Calculated properties

Within HSE06 ΔSCF on r²SCAN+rVV10 geometries, a surface Hf atom (bonded to 6 O, and to O of the adsorbate; 1.3 Å below the adsorbate-free surface's top heavy atom) beside intact adsorbed CO2 on bare, unpassivated ($\bar{1}$11) surface of the monoclinic polymorph of HfO$_2$ (at a coverage of 0.76/nm²) (remark: its lab check passed, but had no case like this; less sure for a transition metal in a compound) is found to have a binding energy offset of the hafnium 4f7/2 photoemission peak from the substrate's own peak of 0.14 eV.